Computed values

DFT (PBEsol) predicts that rock-salt SnAs (No. 225) has an average band velocity magnitude at EF of 14.31 10⁵ m/s.

r2SCAN meta-GGA gives cubic Y-Ga compound YGa3 (No. 221) (remark: doubtful) an average band velocity magnitude at EF of 7.992 10⁵ m/s.

DFT (PBE) gives L10 NiCu (P4/mmm) an average band velocity magnitude at EF of 2.787 10⁵ m/s, a direction-averaged Drude plasma frequency of 5.644 eV, a Drude plasma frequency for light polarized in the basal plane of 5.910 eV, a bare c-axis plasma frequency ωp,c of 5.071 eV, an orientationally averaged ρλ figure of merit of 6.853 10⁻¹⁶ Ω m² and a product of resistivity and electron mean free path in the ab plane of 6.059 10⁻¹⁶ Ω m².

DFT-LDA predicts that cubic zirconium nitride ZrN (No. 225) (at the lattice parameters of NbN) (remark: doubtful) has an average band velocity magnitude at EF of 11.62 10⁵ m/s.

r2SCAN meta-GGA predicts that hexagonal close-packed Pd has an average band velocity magnitude at EF of 2.562 10⁵ m/s, a G_VRH of 29.61 GPa, a VRH-averaged elastic modulus E of 84.31 GPa, a C11 of 237.5 GPa, a C12 of 197.2 GPa and a C13 of 129.5 GPa. Experiment gives Pd (Fm-3m) a shear modulus of 43 GPa (polycrystal, coarse-grained, fully dense) and a Young's modulus of 124 GPa (in tension).

DFT-LDA predicts that cubic Mg-Bi compound Mg3Bi (No. 221) (at the lattice parameters of Mg3Sb) (remark: doubtful) has an average band velocity magnitude at EF of 10.22 10⁵ m/s.

DFT (PBEsol) gives tetragonal vanadium molybdenum nitride VMoN2 (No. 123) (under 9 GPa) (remark: doubtful) an average band velocity magnitude at EF of 4.055 10⁵ m/s and a largest atomic spin magnetic moment of 0.311 Bohr magnetons.

AM05 gives rock-salt TiN (No. 225) (remark: doubtful) an average band velocity magnitude at EF of 7.436 10⁵ m/s.